tetragonal MoNd2O6 in I41/acd, #142 / DFT (r2SCAN) / Nd RMS displacement per axis at 298 K: 0.068 Å / Mo RMS displacement per axis at 298 K: 0.085 Å / O RMS displacement per axis at 298 K: 0.096 Å
Ca4Ag3F12 in Im-3 / DFT (r2SCAN) / Ag RMS displacement per axis at 298 K: 0.163 Å / Ca RMS displacement per axis at 298 K: 0.106 Å / F RMS displacement per axis at 298 K: 0.161 Å
LaAgTe2 in P21/c / r²SCAN+rVV10 / Ag RMS displacement per axis at 298 K: 0.138 Å / La RMS displacement per axis at 298 K: 0.106 Å / Te RMS displacement per axis at 298 K: 0.106 Å
VInF3 in Pm-3m, #221 / r²SCAN+U / In RMS displacement per axis at 298 K: 0.208 Å / V RMS displacement per axis at 298 K: 0.080 Å / F RMS displacement per axis at 298 K: 0.163 Å
orthorhombic OsB2 in Pmmn / DFT (r2SCAN) / Os RMS displacement per axis at 298 K: 0.047 Å / B RMS displacement per axis at 298 K: 0.060 Å
ScPSe2S2 in P-1 / r²SCAN+rVV10 / Sc RMS displacement per axis at 298 K: 0.116 Å / P RMS displacement per axis at 298 K: 0.111 Å / Se RMS displacement per axis at 298 K: 0.125 Å / S RMS displacement per axis at 298 K: 0.124 Å
Ba4SrTe5 in R-3m / r²SCAN+rVV10 / Ba RMS displacement per axis at 298 K: 0.110 Å / Sr RMS displacement per axis at 298 K: 0.112 Å / Te RMS displacement per axis at 298 K: 0.110 Å
ZnMg4O5 in C2/m, #12 / DFT (r2SCAN) / Mg RMS displacement per axis at 298 K: 0.064 Å / Zn RMS displacement per axis at 298 K: 0.068 Å / O RMS displacement per axis at 298 K: 0.065 Å
Sr6CdZrB6O18 in R-3, #148 / DFT (r2SCAN) / Sr RMS displacement per axis at 298 K: 0.092 Å / Cd RMS displacement per axis at 298 K: 0.085 Å / Zr RMS displacement per axis at 298 K: 0.069 Å / B RMS displacement per axis at 298 K: 0.082 Å / O RMS displacement per axis at 298 K: 0.099 Å
PaKAs2 in R-3m, #166 / r²SCAN+rVV10 / K RMS displacement per axis at 298 K: 0.130 Å / Pa RMS displacement per axis at 298 K: 0.083 Å / As RMS displacement per axis at 298 K: 0.094 Å
Co2SiP4O14 in C2/c, #15 / r²SCAN+U / Co RMS displacement per axis at 298 K: 0.084 Å / Si RMS displacement per axis at 298 K: 0.067 Å / P RMS displacement per axis at 298 K: 0.073 Å / O RMS displacement per axis at 298 K: 0.098 Å
AgCu4Gd in F-43m, #216 / DFT (r2SCAN) / Gd RMS displacement per axis at 298 K: 0.078 Å / Cu RMS displacement per axis at 298 K: 0.086 Å / Ag RMS displacement per axis at 298 K: 0.094 Å